Simulation summary

Compound	Space group	System	Theory	Remark	Result
Mg$_2$GeO$_4$	#141	Ti$_{\mathrm{Mg}}$, site fraction 1/8	BLYP	doubtful: it includes the strain energy of another functional's geometry	substitution energy 1.06 eV
Co3Ni	P63/mmc	Pt substituting for Ni, 1 in 6	PBEsol+DMFT	-	largest lasting moment of a d shell in the paramagnet 0.893 μB; largest instantaneous moment of a d shell 1.639 μB
Ca$_3$PBrCl$_2$	#123	-	PET-OMAD-S (machine-learned potential)	-	bulk modulus 44 GPa
Ti$_2$V$_3$C$_4$	#12	-	PET-OMAD-S (machine-learned potential)	-	shear modulus (Hill average) 138.6 GPa; Young's modulus (Hill average) 345.2 GPa; Poisson's ratio (Hill average) 0.246; longitudinal speed of sound in a polycrystal 8.690 km/s; transverse speed of sound in a polycrystal 5.047 km/s; elastic Debye temperature 772.3 K
In4Se3S	P2/m	sheet, 2 layers	HSE12s	-	mean electron mass 0.19 electron masses
NbFe$_2$Te$_3$	#11	two-dimensional crystal, layer count 2	r2SCAN+rVV10	-	calculated band gap 0.00 eV
Mn$_3$Co$_2$	#15	(001) face, film thickness 8.7 Å	optPBE-vdW	doubtful	net moment 0.80 μB per atom
Sc$_2$In$_3$Ga$_3$N$_8$	#8	-	HSE06	-	calculated widest gap near the Fermi level 2.220 eV; calculated gap between filled and empty levels 2.220 eV